MoOCl4 adsorbed on Si(111), with one H on each top Si atom, coverage 0.87 per nm², intact | RPBE-D3//r2SCAN+rVV10 (remark: not checked against measurements; the gap nearly closes, so it's sensitive to the cell and method) | adsorption energy (negative if bound) -0.67 eV
amorphous In-Ga oxide (In:Ga = 3:1), In atom (bonded to 6 O; 3.85 Å from the defect) at interstitial H (charge +1; as a hydroxyl; nearest metals In at 2.4 Å, In at 2.4 Å, In at 2.8 Å, In at 2.9 Å and In at 2.9 Å) | r2SCAN meta-GGA (remark: not checked against measurements; a learned potential made the glass; without the cell's charged background, about 0.2 eV higher per unit of positive charge; with the core hole its sign may differ) | initial-state contribution to the In 1s binding energy shift from the average over In atoms in the defect-free film 0.05 eV | In 1s BE shift (initial state only, same atom, defective minus pristine) 0.11 eV
gas-phase dissociative ionization e⁻ + ZrCp(NMe2) → ZrCp + NMe2⁺ (rearranged) + 2 e⁻ | B2GP-PLYP-D3(BJ)//ωB97X-D3(BJ) (remark: not checked against measurements; a ground state's spin is unsure) | thermochemical onset at 0 K 9.75 eV
a-InGaO (In:Ga = 1:2), O atom (bonded to 3 Ga; 2.95 Å from the defect) at interstitial H (charge -1; as a hydroxyl; nearest metals Ga at 2.3 Å, Ga at 2.5 Å, Ga at 2.5 Å, Ga at 2.6 Å and In at 3.0 Å) | r2SCAN meta-GGA (remark: such values missed their lab check; a learned potential made the glass; metals trap two of the electrons, and in HSE06 such forms are almost never as stable as charge +1; includes a lasting rearrangement of the glass) | ¹⁷O NMR quadrupolar coupling parameter C_Q 3.44 MHz | EFG tensor asymmetry 0.83
sulfur on the oxygen site near the a-HfO2/1L-MoS2 interface, d = 1.2 Å from interface 1 into a-HfO2, local coordination 3 × Hf | HSE06+D3(BJ) (remark: one site in one model; includes a wider rearrangement of the stack; not converged with the cell's size; this method missed its lab check; includes rebonding) | offset ΔQ of the potential energy minima in the configuration coordinate diagram, +4/0 28.9 amu^½ Å
NH2/H-terminated AlN(10-10), with one NH2 per surface Al and one H per surface N, reaction N-H* + AlBr3 → N-AlBr2* + HBr (first ligand exchange), slab model with a 0.93 nm² lateral cell | HSE06-D3(BJ)//r2SCAN+rVV10 (remark: r2SCAN+rVV10 missed its lab check on barriers) | highest minimum-to-saddle barrier 0.62 eV | activation energy of the reverse step, largest rise from a minimum to a saddle 0.69 eV
elementary step CH3CH(CH3)OH* ⟶ CH3C(CH3)OH* + H* on a Ru(0001) surface precovered with hexafluoroacetylacetonate at 1.3 nm⁻², 1.59 nm² cell, hfac: hexafluoroacetylacetonate | RPBE//rev-vdW-DF2 (remark: the clean surface's cell may differ in width) | ΔE_TS relative to the clean surface (gas-phase reference for both) -0.14 eV
surface reaction Hf(N(CH3)2)3(NH3)* → Hf(N(CH3)2)3* + NH3* on HfN(100) with mixed Hf/N termination | harmonic transition-state theory on rev-vdW-DF2 (remark: this method missed its lab check on barriers; the barrier may be too low, as DFT didn't follow the whole path) | log10 of the rate constant of the forward reaction in s⁻¹ at 200 °C 3.1 | log10 of the rate constant of the forward reaction in s⁻¹ at 300 °C 4.8 | log10 of the rate constant of the forward reaction in s⁻¹ at 400 °C 6.0 | 300 °C reverse rate constant per site at unit coverages, log10(k/s⁻¹) -1.3
amorphous multicomponent oxide with In, Ga and Zn cations in a mole ratio of 5:1:6, O atom (bonded to 2 In and 1 Zn; 2.62 Å from the defect) at interstitial H (charge -1; as H on metal; nearest metals Zn at 1.7 Å, In at 1.9 Å, Zn at 2.2 Å, Zn at 3.3 Å and In at 3.5 Å) | LAK on r2SCAN geometries (remark: such values missed their lab check; a learned potential made the glass; usually not the lowest form at this charge) | ¹⁷O NMR quadrupolar coupling parameter C_Q 3.96 MHz
single CuInP2S6-type layer of CuBiP2S6, relaxed from a polar starting point, upward polarization | HSE06 on r2SCAN+rVV10 geometries (remark: not checked against measurements) | vacuum-aligned VBM (top-side vacuum, at fractional distance 0.47 from Γ to M) -6.474 eV | CB edge position (K point) vs. top vacuum level -3.544 eV
diamond-cubic germanium, N–Bi defect pair (N_Ge–Bi_Ge), at the measured lattice, charge 0, C3v symmetry, local vibrational mode: the only one, 2-fold degenerate | DFT (PBEsol) | harmonic vibrational frequency (64-site supercell, single k-point) 541 cm⁻¹
amorphous multicomponent oxide with In, Ga and Zn cations in a mole ratio of 10:1:1, O atom (neighbours In at 2.06 Å (which has 5 O), In at 2.10 Å (5 O), In at 2.17 Å (5 O); 2.54 Å from the defect) at an O vacancy (charge 0; the missing O was bonded to 3 In and 1 Ga; nearest metals Ga at 1.5 Å, In at 2.2 Å, In at 2.2 Å, In at 2.8 Å and In at 3.6 Å) | r2SCAN with a full core hole (remark: such values missed their lab check; a learned potential made the glass; the structure isn't a minimum in HSE06; includes a lasting rearrangement of the glass) | E_onset(with defect) − E_onset(without defect) for the same atom's O K-edge absorption -0.05 eV | shift of the intensity-weighted mean energy of the O K-edge absorption vs. the same atom with the defect absent -0.24 eV
Ca and Ti co-doped wurtzite Al0.75Sc0.25N (8.33% and 8.33% of cation sites, respectively), fully relaxed, one Al28Sc12Ti4Ca4N48 SQS, uniform switching through the layered hexagonal (P6_3/mmc) structure | r2SCAN+rVV10 (remark: not checked against measurements) | switching barrier E_b 86.5 meV per formula unit | energy of the switched state relative to the initial state, with the dopant sites unchanged 19.1 meV per formula unit | P_s = ΔP/2 along the c axis 106.5 μC/cm2
RuF5* + AlCl2* → RuF4* + AlCl2F* step on the (110) surface of RuAl with mixed Al/Ru termination | rev-vdW-DF2 | transition-state Ru–F bond length for the bond being broken 2.14 angstrom | d_TS(F-Al), forming bond 3.42 angstrom | imaginary frequency of the transition state (magnitude, rigid slab) 85 cm⁻¹ | net Bader charge of the adsorbate at the transition state -1.54 e | zero-point energy correction to the forward activation energy 0.00 eV
pristine MgO(100) surface, reaction Mg(OiPr)* + iPrOH(g) → Mg(OiPr)2* + H* (on O) at a top Mg atom (originally bonded to 5 O), periodic surface cell, 1.41 nm² in area | HSE06-D3(BJ)//r2SCAN+rVV10 (remark: not checked against measurements; a state may be metastable) | reaction energy of ligand uptake -1.85 eV
Ta(110) (clean surface), ordered monolayer of the amine C18H39N (R-NH2 → RNH2*, R = octadecyl), 5.21 molecules per square nanometre, with 2 in the computational cell | optB88-vdW on rev-vdW-DF2 geometries (remark: this kind of calculation missed its lab check; such changes were mostly too negative; noisy by about 0.05 eV) | work-function modification Δϕ due to the coating -3.04 eV
the aqueous cleavage of the Si-Si bond of SiH(SiH3)2-SiH3 (a cluster model of silicon) by water, 2 further explicit waters, in pure water, direct path with no adduct | ωB97M-V/C-PCM//B3LYP-D4 (remark: this method missed its lab check) | ΔG_RC relative to isolated reactants (T = 25 °C) 30.5 kJ/mol | G_rel(TS) referenced to separated reactants, Si-O bond making, Si-Si bond breaking plus H transfer, 25 °C 161.8 kJ/mol | Gibbs free energy change from the separated reactants to the product complex at 25 °C -30.5 kJ/mol
Cu(100) (clean surface), ordered monolayer of the alcohol C12H26O (R-OH → RO* + ½ H2, R = dodecyl) | rev-vdW-DF2 (remark: not checked against measurements; a small difference, which magnifies errors) | energy change per molecule added on taking the packing density from 3.94 to 4.51 per nm² (negative if energy is released) -1.7 eV | energy change per molecule added on taking the packing density from 4.51 to 5.26 per nm² (negative if energy is released) -1.2 eV
AlAs (F-43m), in biaxial tension in (111), equal strains in the plane, free along its normal | r2SCAN meta-GGA | relative volume change at 12% biaxial strain 19.8 % | relative volume change at 14% biaxial strain 23.4 % | relative volume change at 16% biaxial strain 27.0 % | relative volume change at 18% biaxial strain 30.7 % | relative volume change at 20% biaxial strain 34.4 % | relative volume change at 22% biaxial strain 38.2 %
shorted MIM capacitor with a wurtzite Al0.67Sc0.33N(0001) dielectric and Mo(110) electrodes, 8 cation planes thick, ordered alloy with zigzag chains of the rarer cation, bcc Mo strained to fit the film, single domain, with Ti in place of the metal of the electrode's first plane at its top interface, at the top electrode | PBEsol with a finer k-mesh on r2SCAN+rVV10 geometries (remark: the same calculation in r2SCAN+rVV10 missed its lab check; an interface reacted; includes any change in the interface's bonding) | ΔΦ_B for electrons (P away from electrode − P toward electrode) -0.29 eV
fluorinated α-Al2O3(0001), with 15.3 bridging F per nm², recoil ejection of AlF3 from the surface, kick along the outward normal to the group AlF3 as a whole with ligands that it shared with its neighbours, which has 3 Al-O and 3 F-Al bonds to the surface and whose Al lies 0.84 Å below the highest atom, 1.37 nm² cell at 0 K | r2SCAN+rVV10 on r2SCAN geometries (remark: not checked against measurements) | E_removal (neutral AlF3 to infinite separation, unrelaxed) 9.52 eV
amorphous In-Ga-Zn oxide (In:Ga:Zn = 3:1:1), O atom (bonded to 1 In and 3 Ga; 2.58 Å from the defect) at an O vacancy holding one H (charge +1; as H on metal; the missing O was bonded to 1 In and 2 Ga; nearest metals Ga at 1.9 Å, Ga at 2.2 Å, In at 2.8 Å, In at 3.4 Å and In at 3.5 Å) | r2SCAN meta-GGA (remark: not checked against measurements; a learned potential made the glass; without the cell's charged background, about 0.2 eV higher per unit of positive charge; with the core hole its sign may differ) | initial-state contribution to the O 1s binding energy shift from the average over O atoms in the defect-free film 0.00 eV | O 1s BE shift (initial state only, same atom, defective minus pristine) 0.14 eV
monoclinic Al7 B1 N8 (Cm), Ni at an interstitial site (Ni_i), ordered phase of the alloy | r2SCAN meta-GGA | Bader charge of the Ni atom in charge state +4 0.80 e | Bader charge of the Ni atom in charge state +2 0.71 e | Bader charge of the Ni atom in charge state +1 0.46 e | Bader charge of the Ni atom in charge state 0 0.03 e | Bader charge of the Ni atom in charge state -1 0.02 e | Bader charge of the Ni atom in charge state -2 -0.02 e
the gas-phase protolysis Hf(N(CH3)2)3Cp + HCOOH → Hf(N(CH3)2)3(HCOO) + CpH | transition-state theory with Eckart tunneling on r2SCAN-D4//ωB97X-D3(BJ) (remark: the same calculation in ωB97M-V missed its lab check on rates; part of the path wasn't followed, so the barrier may be higher) | log10(k_∞/cm³ molecule⁻¹ s⁻¹) at 100 °C -18.4 | log10(k_∞/cm³ molecule⁻¹ s⁻¹) at 200 °C -17.8 | log10(k_∞/cm³ molecule⁻¹ s⁻¹) at 300 °C -17.4 | log10(k_∞/cm³ molecule⁻¹ s⁻¹) at 400 °C -17.0